DFT results

## BeCdGeSO3 [P1]
HSE results
remark: doubtful: the cell and its end members may not have kept one structure
ΔH_mix relative to BeCdGeO4 (I-4) and BeCdGeS4 (I-4): 7.873 meV per atom